First-principles data

## amorphous HfO2 film with TiN(001) top and bottom electrodes and 5.2 × 10¹⁴ cm⁻² of extra oxygen, Al on Ti's site (0.9 Å outside the electrode's outer plane; nearest its centre are Al at 0.0 Å, O at 1.8 Å and O at 1.8 Å) in a stack
PBEsol on r²SCAN geometries results
remark: atoms' shifts narrowly missed their lab check; one small model of the interface; the stack has a lower, rebuilt form; includes a wider rearrangement of the stack; atoms move off their sites
initial-state O 1s binding-energy shift caused by the defect (one atom 1.8 Å from the defect's centre, the lower in value of 2 sorts there): -0.27 eV
initial-state O 1s binding-energy shift caused by the defect (one atom 1.8 Å from the defect's centre, the higher in value of 2 sorts there): 0.12 eV
initial-state N 1s binding-energy shift caused by the defect (one atom 1.9 Å from the defect's centre, the lower in value of 2 sorts there): -0.71 eV
initial-state N 1s binding-energy shift caused by the defect (one atom 1.9 Å from the defect's centre, the higher in value of 2 sorts there): -0.56 eV
initial-state Hf 4f binding-energy shift caused by the defect (one atom 3.0 Å from the defect's centre): 0.26 eV
initial-state Ti 2p binding-energy shift caused by the defect (one atom 3.3 Å from the defect's centre, the 3rd highest in value of 3 sorts there): -0.08 eV

## orthorhombic Hf0.5Zr0.5O2(100) on amorphous SiO2, O vacancy (charge 0; 1.8 Å into the orthorhombic Hf0.5Zr0.5O2 from the interface; nearest its centre are Zr at 1.8 Å, Hf at 2.0 Å and Zr at 2.2 Å) in a stack
PBEsol on HSE06 geometries results
remark: atoms' shifts narrowly missed their lab check; one small model of the interface; the alloy is an ordered stand-in
initial-state O 1s binding-energy shift caused by the defect (one atom 2.8 Å from the defect's centre): 0.03 eV
initial-state O 1s binding-energy shift caused by the defect (one atom 2.9 Å from the defect's centre): -0.02 eV
initial-state O 1s binding-energy shift caused by the defect (mean over 2 atoms 3.0 Å from the defect's centre, the 3rd highest in value of 3 sorts there): -0.06 eV
initial-state O 1s binding-energy shift caused by the defect (one atom 3.0 Å from the defect's centre, the 2nd highest in value of 3 sorts there): 0.02 eV
initial-state O 1s binding-energy shift caused by the defect (one atom 3.0 Å from the defect's centre, the highest in value of 3 sorts there): 0.19 eV
initial-state O 1s binding-energy shift caused by the defect (one atom 3.2 Å from the defect's centre): 0.02 eV

## monoclinic HfO2(001) on amorphous SiO2, O vacancy with 2 La in place of 2 Hf beside it (charge -1; spin moment 1 μB; 0.9 Å into the monoclinic HfO2 from the interface; nearest its centre are La at 1.8 Å, La at 1.9 Å and O at 2.3 Å) in a stack
PBEsol on HSE06 geometries results
remark: atoms' shifts narrowly missed their lab check; one small model of the interface; includes a wider rearrangement of the stack
initial-state O 1s binding-energy shift caused by the defect (one atom 3.0 Å from the defect's centre, the lower in value of 2 sorts there): -0.32 eV
initial-state O 1s binding-energy shift caused by the defect (one atom 3.0 Å from the defect's centre, the higher in value of 2 sorts there): 0.19 eV
initial-state Si 2p binding-energy shift caused by the defect (one atom 3.0 Å from the defect's centre): -0.72 eV
initial-state O 1s binding-energy shift caused by the defect (one atom 3.2 Å from the defect's centre): -0.31 eV
initial-state O 1s binding-energy shift caused by the defect (one atom 3.3 Å from the defect's centre): -0.53 eV
initial-state Si 2p binding-energy shift caused by the defect (one atom 3.4 Å from the defect's centre): -0.09 eV

## Al2O3-on-Al0.25Ga0.75N heterostructure with (0001) substrate orientation, O vacancy (charge 0; 4.8 Å into the amorphous Al2O3 from the interface at the Ga face (0001) of Al0.25Ga0.75N; nearest its centre are Al at 1.5 Å, Al at 1.7 Å and Al at 1.9 Å) in a stack
PBEsol on HSE06 geometries results
remark: atoms' shifts narrowly missed their lab check; one small model of the interface; the glass has partly ordered; atoms move off their sites
initial-state O 1s binding-energy shift caused by the defect (one atom 3.1 Å from the defect's centre): 0.41 eV
initial-state Al 2p binding-energy shift caused by the defect (one atom 3.4 Å from the defect's centre, the lower in value of 2 sorts there): -0.09 eV
initial-state Al 2p binding-energy shift caused by the defect (one atom 3.4 Å from the defect's centre, the higher in value of 2 sorts there): -0.01 eV
initial-state O 1s binding-energy shift caused by the defect (one atom 3.5 Å from the defect's centre): -0.25 eV

## amorphous Al2O3 on amorphous InGaZn4O7, O vacancy with added 2 H (charge +4; 1.6 Å into the amorphous Al2O3 from the interface; nearest its centre are O at 1.3 Å, H at 1.4 Å and O at 1.8 Å) in a stack
PBEsol on HSE06 geometries results
remark: atoms' shifts narrowly missed their lab check; one small model of the interface; includes a wider rearrangement of the stack; atoms move off their sites; the passivant doesn't stay bonded at the defect
initial-state O 1s binding-energy shift caused by the defect (one atom 4.6 Å from the defect's centre): 0.84 eV

## Al2O3-on-GaN heterostructure with (0001) substrate orientation, O vacancy (charge +2; 2.7 Å into the amorphous Al2O3 from the interface at the Ga face (0001) of GaN; nearest its centre are O at 1.4 Å, Al at 1.7 Å and O at 1.8 Å) in a stack
PBEsol on HSE06 geometries results
remark: atoms' shifts narrowly missed their lab check; one small model of the interface; the glass has partly ordered; includes a wider rearrangement of the stack; atoms move off their sites
initial-state O 1s binding-energy shift caused by the defect (one atom 2.8 Å from the defect's centre): 0.70 eV
initial-state O 1s binding-energy shift caused by the defect (one atom 2.9 Å from the defect's centre): 0.93 eV
initial-state Al 2p binding-energy shift caused by the defect (one atom 2.9 Å from the defect's centre): 0.72 eV
initial-state O 1s binding-energy shift caused by the defect (one atom 3.0 Å from the defect's centre, the lower in value of 2 sorts there): -0.69 eV
initial-state O 1s binding-energy shift caused by the defect (one atom 3.0 Å from the defect's centre, the higher in value of 2 sorts there): 0.39 eV
initial-state O 1s binding-energy shift caused by the defect (one atom 3.2 Å from the defect's centre): 0.47 eV

## amorphous SiO2 capped with amorphous Al2O3, interstitial H (charge +1; 5.1 Å into the amorphous Al2O3 from the interface; nearest its centre are H at 0.0 Å, O at 1.0 Å and O at 1.5 Å) in a stack
PBEsol on HSE06 geometries results
remark: atoms' shifts narrowly missed their lab check; one small model of the interface; includes a wider rearrangement of the stack
initial-state O 1s binding-energy shift caused by the defect (one atom 1.0 Å from the defect's centre): 1.82 eV
initial-state O 1s binding-energy shift caused by the defect (one atom 1.5 Å from the defect's centre): 1.14 eV
initial-state Al 2p binding-energy shift caused by the defect (one atom 2.3 Å from the defect's centre): 0.58 eV
initial-state Al 2p binding-energy shift caused by the defect (one atom 2.4 Å from the defect's centre): 0.77 eV
initial-state Al 2p binding-energy shift caused by the defect (one atom 2.5 Å from the defect's centre): 0.56 eV
initial-state Al 2p binding-energy shift caused by the defect (one atom 2.6 Å from the defect's centre, the lower in value of 2 sorts there): 0.61 eV

## SiO2/Si(001) (model 3), interstitial H (charge +1; 4.8 Å into the amorphous SiO2 from the interface; nearest its centre are H at 0.0 Å, O at 1.1 Å and O at 1.4 Å) in a stack
PBEsol on HSE06 geometries results
remark: atoms' shifts narrowly missed their lab check; one small model of the interface
initial-state O 1s binding-energy shift caused by the defect (one atom 3.3 Å from the defect's centre): 1.07 eV
initial-state O 1s binding-energy shift caused by the defect (mean over 3 atoms 3.4 Å from the defect's centre): 0.95 eV

## SiO2 on Si0.75Ge0.25(001) strained to Si, Ge vacancy (charge 0; 0.5 Å into the Si0.75Ge0.25 from the interface; nearest its centre are O at 1.5 Å, Si at 2.2 Å and Ge at 2.4 Å) in a stack
PBEsol on HSE06 geometries results
remark: atoms' shifts narrowly missed their lab check; one small model of the interface; the alloy is an ordered stand-in; atoms move off their sites
initial-state O 1s binding-energy shift caused by the defect (one atom 1.5 Å from the defect's centre): 0.26 eV
initial-state Si 2p binding-energy shift caused by the defect (one atom 2.2 Å from the defect's centre): 0.47 eV
initial-state Ge 2p binding-energy shift caused by the defect (one atom 2.4 Å from the defect's centre): 0.15 eV
initial-state Si 2p binding-energy shift caused by the defect (one atom 2.4 Å from the defect's centre): 0.22 eV
initial-state Si 2p binding-energy shift caused by the defect (one atom 2.5 Å from the defect's centre): 0.08 eV
initial-state O 1s binding-energy shift caused by the defect (one atom 2.9 Å from the defect's centre): -0.03 eV

## SiO2 layer on the 4H-SiC(11-20) surface, O vacancy (charge 0; 4.0 Å into the amorphous SiO2 from the interface; nearest its centre are Si at 1.3 Å, Si at 1.4 Å and O at 2.3 Å) in a stack
PBEsol on HSE06 geometries results
remark: atoms' shifts narrowly missed their lab check; one small model of the interface
initial-state O 1s binding-energy shift caused by the defect (one atom 3.9 Å from the defect's centre): 0.02 eV
initial-state Si 2p binding-energy shift caused by the defect (one atom 3.9 Å from the defect's centre): -0.04 eV

## HfO2/SiO2 bilayer on (001) silicon, Si dangling bond (backed by two Si and one O) (charge -1; 0.1 Å into the Si from the Si/SiO2 interface at the channel's lower face; nearest its centre are Si at 0.0 Å, O at 1.7 Å and Si at 2.4 Å) in a stack
PBEsol on HSE06 geometries results
remark: atoms' shifts narrowly missed their lab check; one small model of the interface
initial-state O 1s binding-energy shift caused by the defect (one atom 4.0 Å from the defect's centre): -0.18 eV
initial-state Si 2p binding-energy shift caused by the defect (mean over 3 atoms 4.0 Å from the defect's centre): -0.31 eV
initial-state Si 2p binding-energy shift caused by the defect (one atom 4.1 Å from the defect's centre): -0.28 eV
initial-state O 1s binding-energy shift caused by the defect (one atom 4.2 Å from the defect's centre, the lower in value of 2 sorts there): -0.23 eV
initial-state O 1s binding-energy shift caused by the defect (one atom 4.2 Å from the defect's centre, the higher in value of 2 sorts there): -0.17 eV
initial-state O 1s binding-energy shift caused by the defect (one atom 4.3 Å from the defect's centre): -0.16 eV

## SiO2 on Si0.5Ge0.5(001) pseudomorphic to Si, Si dangling bond (backed by one Ge, one O and one Si) (charge 0; spin moment 1 μB; 0.7 Å into the Si0.5Ge0.5 from the interface; nearest its centre are Si at 0.0 Å, O at 1.6 Å and Si at 2.3 Å) in a stack
PBEsol on HSE06 geometries results
remark: atoms' shifts narrowly missed their lab check; one small model of the interface; the alloy is an ordered stand-in
initial-state O 1s binding-energy shift caused by the defect (one atom 3.7 Å from the defect's centre): 0.02 eV
initial-state Si 2p binding-energy shift caused by the defect (mean over 2 atoms 3.8 Å from the defect's centre, the lower in value of 2 sorts there): -0.02 eV
initial-state Si 2p binding-energy shift caused by the defect (one atom 3.8 Å from the defect's centre, the higher in value of 2 sorts there): 0.04 eV
initial-state O 1s binding-energy shift caused by the defect (one atom 3.8 Å from the defect's centre): 0.01 eV
initial-state Ge 2p binding-energy shift caused by the defect (one atom 3.8 Å from the defect's centre): -0.01 eV
initial-state Si 2p binding-energy shift caused by the defect (mean over 2 atoms 3.9 Å from the defect's centre): 0.01 eV

## amorphous HfO2 on amorphous InGa3Zn2O8, O vacancy (charge +2; 2.5 Å into the amorphous InGa3Zn2O8 from the interface; nearest its centre are O at 2.0 Å, O at 2.1 Å and Ga at 2.2 Å) in a stack
PBEsol on HSE06 geometries results
remark: atoms' shifts narrowly missed their lab check; one small model of the interface; includes a wider rearrangement of the stack
initial-state O 1s binding-energy shift caused by the defect (one atom 3.2 Å from the defect's centre): 1.23 eV
initial-state Zn 2p binding-energy shift caused by the defect (one atom 3.4 Å from the defect's centre): -0.04 eV
initial-state O 1s binding-energy shift caused by the defect (mean over 2 atoms 3.5 Å from the defect's centre): 0.46 eV
initial-state Zn 2p binding-energy shift caused by the defect (one atom 3.5 Å from the defect's centre): 0.25 eV

## amorphous InGaZnO4 capped with amorphous Al2O3, Ga vacancy with added 2 H (charge -1; 2.0 Å into the amorphous InGaZnO4 from the interface; nearest its centre are H at 1.0 Å, H at 1.1 Å and O at 1.6 Å) in a stack
PBEsol on HSE06 geometries results
remark: atoms' shifts narrowly missed their lab check; one small model of the interface; includes a wider rearrangement of the stack; a lower structure may be missing
initial-state O 1s binding-energy shift caused by the defect (one atom 3.3 Å from the defect's centre): -0.20 eV
initial-state Zn 2p binding-energy shift caused by the defect (one atom 3.4 Å from the defect's centre): -0.24 eV
initial-state O 1s binding-energy shift caused by the defect (one atom 3.4 Å from the defect's centre, the lower in value of 2 sorts there): -0.45 eV
initial-state O 1s binding-energy shift caused by the defect (one atom 3.4 Å from the defect's centre, the higher in value of 2 sorts there): -0.27 eV
initial-state Zn 2p binding-energy shift caused by the defect (one atom 3.6 Å from the defect's centre): 0.01 eV
initial-state In 3d binding-energy shift caused by the defect (one atom 3.6 Å from the defect's centre): -0.43 eV

## Si(001) with an overlayer of Si4O5N2, Si vacancy (charge -1; spin moment 1 μB; 1.8 Å into the Si from the interface; nearest its centre are O at 1.5 Å, Si at 2.3 Å and Si at 2.3 Å) in a stack
PBEsol on HSE06 geometries results
remark: atoms' shifts narrowly missed their lab check; one small model of the interface
initial-state O 1s binding-energy shift caused by the defect (one atom 1.5 Å from the defect's centre): 0.13 eV
initial-state Si 2p binding-energy shift caused by the defect (one atom 2.3 Å from the defect's centre, the lower in value of 2 sorts there): -0.59 eV
initial-state Si 2p binding-energy shift caused by the defect (one atom 2.3 Å from the defect's centre, the higher in value of 2 sorts there): 0.31 eV
initial-state Si 2p binding-energy shift caused by the defect (one atom 2.4 Å from the defect's centre): -0.84 eV
initial-state Si 2p binding-energy shift caused by the defect (one atom 2.5 Å from the defect's centre): 0.24 eV
initial-state O 1s binding-energy shift caused by the defect (one atom 3.4 Å from the defect's centre): -0.29 eV

## amorphous Al2O3 capped with amorphous HfO2, interstitial H (charge +1; 1.9 Å into the amorphous Al2O3 from the interface; nearest its centre are H at 0.0 Å, O at 1.0 Å and O at 2.3 Å) in a stack
PBEsol on HSE06 geometries results
remark: atoms' shifts narrowly missed their lab check; one small model of the interface
initial-state O 1s binding-energy shift caused by the defect (one atom 1.0 Å from the defect's centre): 2.16 eV
initial-state O 1s binding-energy shift caused by the defect (one atom 2.3 Å from the defect's centre): 0.63 eV
initial-state Al 2p binding-energy shift caused by the defect (one atom 2.3 Å from the defect's centre): 0.70 eV
initial-state O 1s binding-energy shift caused by the defect (mean over 2 atoms 2.5 Å from the defect's centre): 0.27 eV
initial-state Al 2p binding-energy shift caused by the defect (one atom 2.5 Å from the defect's centre): 0.44 eV
initial-state Al 2p binding-energy shift caused by the defect (one atom 2.6 Å from the defect's centre): 0.51 eV